Q: What does MACE-MPA-0 (machine-learned potential) give for a (112̄0)-oriented surface of Th-Pb compound ThPb [R3̄m] (8.7 Å thick)?
A: The γ_surf is 0.8 J/m².

Task: estimate the PET-OMat-S (machine-learned potential) result for a (112̄0)-oriented surface of InGaNAs [P3m1] (3.7 Å thick).
Answer: γ_surf 0.4 J/m²

Q: What does GGA-PBE give for a (112̄0)-oriented surface of NaHFCl [R3m] (8.1 Å thick)?
A: The γ_surf is 0.1 J/m².

Q: What does GGA-PBE give for a (001)-oriented surface of Pt2Mo-type VNi₂ [Immm] (11.3 Å thick)?
A: The γ_surf is 2.9 J/m².

Task: estimate the PET-OMat-S (machine-learned potential) result for a (111)-oriented surface of cubic LuH₂ (5.8 Å thick).
Answer: γ_surf 0.9 J/m²

Q: What does PET-OMAD-S (machine-learned potential) give for a (0001)-oriented surface of La-Y compound La₃Y [P6₃/mmc] (12.0 Å thick)?
A: The γ_surf is 0.5 J/m².

Q: What does SevenNet-l3i5 (machine-learned potential) give for a (112̄0)-oriented surface of silver gallium aluminum oxide Ag₂GaAlO₄ [P3̄m1] (6.0 Å thick)?
A: The γ_surf is 0.8 J/m².

Q: What does vdW-DF-cx give for the (010) surface of TiMoSi2 [P21/m] (9.9 Å film) (remark: doubtful: it includes the strain energy of another functional's geometry)?
A: The γ_surf is 2.4 J/m².

In experiments on ZnTe (F-43m), the surface energy is 0.56 J/m² ((110) face, fracture energy, fracture experiments).
Task: estimate the MACE-MPA-0 (machine-learned potential) result for the (11-20) surface of ZnTe [P6422] (7.8 Å film).
Answer: γ_surf 0.4 J/m²

Q: What does GGA-PBE give for a (100)-oriented surface of W-Pt compound WPt₃ [I4/mmm] (7.8 Å thick)?
A: The γ_surf is 2.2 J/m².

Experimentally, ZrO2 (tetragonal, P42/nmc) has a mean surface energy of 0.9 J/m² (powder, nanostructure, surface enthalpy, nanocrystalline, area from XRD crystallite size, oxide melt solution calorimetry).
Q: What does rigid-ion Morse (force field) give for a (100)-oriented surface of t-ZrO₂ (7.2 Å thick) (remark: doubtful)?
A: The γ_surf is 2.4 J/m².

Task: estimate the GGA-PBEsol result for a (100)-oriented surface of molybdenum arsenide MoAs₂ [C2/m] (11.8 Å thick).
Answer: γ_surf 1.3 J/m²

Q: What does GGA-PBE give for the (010) surface of TaWMo [Fmm2] (4.6 Å film)?
A: The γ_surf is 2.8 J/m².

Task: estimate the RPBE result for a (110)-oriented surface of ordered Ta₀.₅Nb₀.₅C [P4/mmm] (8.9 Å thick) (remark: doubtful: it includes the strain energy of another functional's geometry).
Answer: γ_surf 1.4 J/m²

Q: What does GGA-PBEsol give for a (110)-oriented surface of rock-salt SrTe [Fm3̄m] (9.4 Å thick)?
A: The γ_surf is 0.6 J/m².

Task: estimate the GGA-PBE result for the (10-11) surface of AgIn2 [P-3m1] (13.4 Å film).
Answer: γ_surf 0.5 J/m²